Computed values

formula; space group; case; functional; result
trigonal SnSi2Ge3; P3m1; -; LDA; N(E) within ~0.2 eV of EF 0.061 states/eV per atom
monoclinic HfPtSe4; C2/m; -2% biaxial strain in the (100) plane; rev-vdW-DF2; "E_strain 6.549 meV atom⁻¹; mean in-plane normal stress in the tension-positive convention -2.225 GPa"
SnAl2; P-3m1; -; PBEsol; computed band gap 0.00 eV
tetragonal MgZnO2; P4/mmm; +0.75% biaxial strain in the (001) plane; rigid-ion Morse (force field); volume per atom 9.4 Å³/atom
SrNbSbS6; P312; -3% uniaxial strain along [0001]; LDA; "unit-cell parameter a 6.449 Å; lattice constant c 5.910 Å; ρ 3.859 g/cc; average nearest-neighbor distance 2.484 Å; distance from sulfur to the closest atom in its first coordination shell 2.418 Å; maximum first-shell S–neighbour separation r_max 2.498 Å"
rhombohedral PbCdSeTe; R3m; at 8 GPa; HSE06; computed smallest direct gap 1.333 eV
monoclinic Ge2Sb2Se2Te3; Cm; +1.5% biaxial strain in the (100) plane; r2SCAN; "E_strain 5.853 meV atom⁻¹; mean in-plane normal stress in the tension-positive convention 1.456 GPa"
orthorhombic CdMnHf2O6; Pmc21; -; r2SCAN; net magnetization 0.00 μB per atom